DFT results

With spin-polarized r2SCAN+rVV10 on geometries relaxed without spin, we obtain for a shorted capacitor of wurtzite Al0.67Sc0.33N (0001) on Pt(111) and under W-ended WN(0001) (8 cation planes thick, ordered alloy with zigzag chains of the rarer cation, fcc Pt and NiAs-type WN strained to fit the film, abrupt single-domain model, at the bottom electrode) (remark: the same calculation in r2SCAN+rVV10 missed its lab check; includes any change in the interface's bonding) a change in the electron barrier on polarization switching (pointing away from the electrode minus toward it) of -0.42 eV.
With PBEsol on r2SCAN+rVV10 geometries, we obtain for (0001)-oriented wurtzite-type Al0.67Sc0.33N between Ru(0001) electrodes at zero bias (8 cation planes thick, ordered alloy with zigzag chains of the rarer cation, hcp Ru strained to fit the film, abrupt single-domain model, with 2/3 N added for each outermost cation at its top interface, at the top electrode) (remark: the same calculation in r2SCAN+rVV10 missed its lab check; includes any change in the interface's bonding) a change in the electron barrier on polarization switching (pointing away from the electrode minus toward it) of 0.24 eV.
Calculations on a polar Pca2_1 ZrO2(111) slab between the (0001) faces of two ruthenium electrodes shorted together (6 cation planes thick, hcp Ru strained to fit the film, abrupt single-domain model, polarization counted from cubic fluorite, with 1/2 O added for each outermost cation at its top interface, at the top electrode) with RPBE on r2SCAN+rVV10 geometries (remark: the same calculation in r2SCAN+rVV10 missed its lab check; includes any change in the interface's bonding) yield a change in the electron barrier on polarization switching (pointing away from the electrode minus toward it) of -0.10 eV.
With PBEsol with a finer k-mesh on r2SCAN+rVV10 geometries, we obtain for a polar Pca2_1 Hf0.5Zr0.5O2(001) slab between the (110) faces of two molybdenum electrodes shorted together (8 cation planes thick, ordered alloy, bcc Mo strained to fit the film, abrupt single-domain model, polarization counted from cubic fluorite, with 1/2 O added for each outermost cation at its top interface, at the bottom electrode) (remark: the same calculation in r2SCAN+rVV10 missed its lab check; includes any change in the interface's bonding) a change in the electron barrier on polarization switching (pointing away from the electrode minus toward it) of 0.06 eV.